{"formula": "hexagonal Cu₃Sn", "sg": "P6₃/mmc, no. 194", "xc": "DFT-PBEsol", "remark": "not checked against measurements", "Sharvin conductance per unit area through the (0001) plane [×10¹⁵ S/m²]": 0.728, "Sharvin conductance per unit area through the (101̄0) plane [×10¹⁵ S/m²]": 0.750, "Sharvin conductance per unit area through the (112̄0) plane [×10¹⁵ S/m²]": 0.770, "Sharvin conductance per unit area through the (101̄1) plane [×10¹⁵ S/m²]": 0.779, "⟨G/A⟩ in the ballistic limit, averaged over all plane normals [×10¹⁵ S/m²]": 0.768}
{"formula": "D019 lanthanum trialuminide", "case": "r2SCAN lattice parameters and atomic positions", "xc": "LAK", "Sharvin conductance per unit area through the (0001) plane [×10¹⁵ S/m²]": 0.466, "Sharvin conductance per unit area through the (101̄0) plane [×10¹⁵ S/m²]": 0.228, "Sharvin conductance per unit area through the (112̄0) plane [×10¹⁵ S/m²]": 0.229, "Sharvin conductance per unit area through the (101̄1) plane [×10¹⁵ S/m²]": 0.396}
{"formula": "ThSi2-type yttrium disilicide", "sg": "I4₁/amd, no. 141", "case": "r2SCAN lattice parameters and atomic positions", "xc": "hybrid DFT (HSE06)", "Sharvin conductance per unit area through the (001) plane [×10¹⁵ S/m²]": 0.644, "Sharvin conductance per unit area through the (100) plane [×10¹⁵ S/m²]": 0.530, "Sharvin conductance per unit area through the (110) plane [×10¹⁵ S/m²]": 0.561, "Sharvin conductance per unit area through the (101) plane [×10¹⁵ S/m²]": 0.546, "Sharvin conductance per unit area through the (111) plane [×10¹⁵ S/m²]": 0.569}
{"formula": "hexagonal Ni₆Si₂B", "sg": "P6̄2m, no. 189", "case": "r2SCAN lattice parameters and atomic positions", "xc": "LAK", "Sharvin conductance per unit area through the (0001) plane [×10¹⁵ S/m²]": 0.853, "Sharvin conductance per unit area through the (101̄0) plane [×10¹⁵ S/m²]": 0.520, "Sharvin conductance per unit area through the (112̄0) plane [×10¹⁵ S/m²]": 0.537, "Sharvin conductance per unit area through the (101̄1) plane [×10¹⁵ S/m²]": 0.785}
{"formula": "L12 TaRh₃", "case": "r2SCAN lattice parameters and atomic positions", "xc": "r²SCAN+SOC", "Sharvin conductance per unit area through the (001) plane [×10¹⁵ S/m²]": 0.755, "Sharvin conductance per unit area through the (110) plane [×10¹⁵ S/m²]": 0.726, "Sharvin conductance per unit area through the (111) plane [×10¹⁵ S/m²]": 0.740}
{"formula": "orthorhombic W₂CoB₂", "sg": "Immm, no. 71", "xc": "r²SCAN+SOC", "remark": "not checked against measurements", "Sharvin conductance per unit area through the (111) plane [×10¹⁵ S/m²]": 0.701, "⟨G/A⟩ in the ballistic limit, averaged over all plane normals [×10¹⁵ S/m²]": 0.682}
{"formula": "LaNi2Si", "sg": "R-3m", "xc": "RPBE", "remark": "not checked against measurements", "Sharvin conductance per unit area through the (0001) plane [×10¹⁵ S/m²]": 0.374, "Sharvin conductance per unit area through the (101̄0) plane [×10¹⁵ S/m²]": 0.745, "Sharvin conductance per unit area through the (112̄0) plane [×10¹⁵ S/m²]": 0.728, "Sharvin conductance per unit area through the (101̄1) plane [×10¹⁵ S/m²]": 0.745, "⟨G/A⟩ in the ballistic limit, averaged over all plane normals [×10¹⁵ S/m²]": 0.647}
{"formula": "CaPtP", "sg": "Pmc21", "case": "r2SCAN structure, axes a < c < b", "xc": "DFT (r2SCAN)", "remark": "its Fermi surface is small, so slight doping could change this greatly; it has a gap, or nearly one, in some functional, so may be no metal", "Sharvin conductance per unit area through the (001) plane [×10¹⁵ S/m²]": 0.0134, "Sharvin conductance per unit area through the (100) plane [×10¹⁵ S/m²]": 0.0214, "Sharvin conductance per unit area through the (010) plane [×10¹⁵ S/m²]": 0.0207, "Sharvin conductance per unit area through the (110) plane [×10¹⁵ S/m²]": 0.0212, "Sharvin conductance per unit area through the (101) plane [×10¹⁵ S/m²]": 0.0195, "Sharvin conductance per unit area through the (011) plane [×10¹⁵ S/m²]": 0.0170}
{"formula": "orthorhombic TaNiTe₂", "sg": "Pmna, no. 53", "case": "r2SCAN-optimized geometry, lattice parameters a > b > c", "xc": "DFT-PBEsol", "remark": "without dispersion, so weakly bound layers or chains may lie too far apart", "Sharvin conductance per unit area through the (111) plane [×10¹⁵ S/m²]": 0.242}
{"formula": "hexagonal HfOsSi", "sg": "P6̄2m, no. 189", "xc": "DFT (r2SCAN)", "remark": "not checked against measurements; the lattice has imaginary phonons at 295 K in one or more functionals", "Sharvin conductance per unit area through the (0001) plane [×10¹⁵ S/m²]": 0.811, "Sharvin conductance per unit area through the (101̄0) plane [×10¹⁵ S/m²]": 0.265, "Sharvin conductance per unit area through the (112̄0) plane [×10¹⁵ S/m²]": 0.263, "Sharvin conductance per unit area through the (101̄1) plane [×10¹⁵ S/m²]": 0.710, "⟨G/A⟩ in the ballistic limit, averaged over all plane normals [×10¹⁵ S/m²]": 0.511}
{"formula": "tetragonal YRu₄Sn₆", "sg": "I4̄2m, no. 121", "case": "r2SCAN lattice parameters and atomic positions", "xc": "DFT-PBEsol", "Sharvin conductance per unit area through the (001) plane [×10¹⁵ S/m²]": 0.200, "Sharvin conductance per unit area through the (100) plane [×10¹⁵ S/m²]": 0.184, "Sharvin conductance per unit area through the (110) plane [×10¹⁵ S/m²]": 0.177, "Sharvin conductance per unit area through the (101) plane [×10¹⁵ S/m²]": 0.194, "Sharvin conductance per unit area through the (111) plane [×10¹⁵ S/m²]": 0.189}
{"formula": "orthorhombic LuNiGe₃", "sg": "Cmmm, no. 65", "case": "r²SCAN meta-GGA geometry, axes labelled b, a, c from longest to shortest", "xc": "r²SCAN+SOC", "Sharvin conductance per unit area through the (111) plane [×10¹⁵ S/m²]": 0.407}
{"formula": "YPtAl", "sg": "Pnma", "case": "r2SCAN structure, axes b < a < c", "xc": "DFT-PBEsol", "Sharvin conductance per unit area through the (001) plane [×10¹⁵ S/m²]": 0.308, "Sharvin conductance per unit area through the (100) plane [×10¹⁵ S/m²]": 0.410, "Sharvin conductance per unit area through the (010) plane [×10¹⁵ S/m²]": 0.429, "Sharvin conductance per unit area through the (110) plane [×10¹⁵ S/m²]": 0.439, "Sharvin conductance per unit area through the (101) plane [×10¹⁵ S/m²]": 0.394, "Sharvin conductance per unit area through the (011) plane [×10¹⁵ S/m²]": 0.406}
{"formula": "TaNiB", "sg": "Cmcm", "case": "r2SCAN structure, axes c < a < b", "xc": "LAK", "Sharvin conductance per unit area through the (111) plane [×10¹⁵ S/m²]": 0.515}
{"formula": "Mo2Ni6P3", "sg": "Pmmn", "case": "r2SCAN structure, axes a < c < b", "xc": "LAK", "Sharvin conductance per unit area through the (001) plane [×10¹⁵ S/m²]": 0.312, "Sharvin conductance per unit area through the (100) plane [×10¹⁵ S/m²]": 0.395, "Sharvin conductance per unit area through the (010) plane [×10¹⁵ S/m²]": 0.283, "Sharvin conductance per unit area through the (110) plane [×10¹⁵ S/m²]": 0.389, "Sharvin conductance per unit area through the (101) plane [×10¹⁵ S/m²]": 0.379, "Sharvin conductance per unit area through the (011) plane [×10¹⁵ S/m²]": 0.312}
{"formula": "hexagonal IrSb", "sg": "P6₃/mmc, no. 194", "case": "r2SCAN lattice parameters and atomic positions", "xc": "r²SCAN+SOC", "remark": "the lattice has imaginary phonons at 295 K in one or more functionals", "Sharvin conductance per unit area through the (0001) plane [×10¹⁵ S/m²]": 0.769, "Sharvin conductance per unit area through the (101̄0) plane [×10¹⁵ S/m²]": 0.752, "Sharvin conductance per unit area through the (112̄0) plane [×10¹⁵ S/m²]": 0.726, "Sharvin conductance per unit area through the (101̄1) plane [×10¹⁵ S/m²]": 0.734}